Compound	Space group	Case	Theory	Volume [Å³ per atom]
orthorhombic HfZr2Co3Zn3In3	Imm2	(001)-plane biaxial strain: +1%	HSEsol	16